Computed values

formula & case & theory & remark & result \\
\hline
amorphous In-Ga-Zn oxide (In:Ga:Zn = 1:4:1) & O atom (neighbours Ga at 1.85 Å (which has 4 O), Ga at 1.87 Å (4 O), Ga at 1.91 Å (5 O); 2.41 Å from the defect) at an O vacancy (charge +2; the missing O was bonded to 1 In and 3 Ga; nearest metals Ga at 2.1 Å, Ga at 2.2 Å, Ga at 2.3 Å, In at 2.5 Å and Ga at 3.1 Å), 1 eV broadening, energy scale calibrated to ZnO's measured peak & r2SCAN with half a core hole & such values missed their lab check; a learned potential made the glass; includes a lasting rearrangement of the glass & onset of the O K-edge absorption (where the cross-section reaches 0.25 Mb) 533.10 eV; centroid of the O K-edge absorption (over 528 to 548 eV) 539.44 eV; peak energy of the O K-edge absorption (1st of 2 peaks) 535.7 eV; peak energy of the O K-edge absorption (2nd of 2 peaks) 537.8 eV \\
amorphous InGaZnO4 of low density (5.53 g/cm³) & O atom (neighbours Ga at 1.80 Å (which has 4 O), Zn at 1.88 Å (4 O), Zn at 1.95 Å (5 O)), defect-free, quenched sample 5, 1 eV broadening, energy scale calibrated to ZnO's measured peak & r2SCAN with half a core hole & such values missed their lab check; a learned potential made the glass & onset of the O K-edge absorption (where the cross-section reaches 0.25 Mb) 532.53 eV; centroid of the O K-edge absorption (over 528 to 548 eV) 538.98 eV; peak energy of the O K-edge absorption (1st of 3 peaks) 534.7 eV; peak energy of the O K-edge absorption (2nd of 3 peaks) 536.2 eV; peak energy of the O K-edge absorption (3rd of 3 peaks) 538.5 eV \\